DFT results

cubic diamond (carbon), interstitial chlorine, in the q = -1 charge state | r2SCAN | d_NN(Cl–C): 1.46 Å | bond-stretching force constant k between Cl and its nearest C neighbor: 60.2 eV/Å² | distance from Cl to each of its 2nd to 3rd closest C neighbors: 1.68 Å | radial force constant k_r between Cl and each of the 2nd to 3rd closest neighbouring C atoms: 12.5 eV/Å²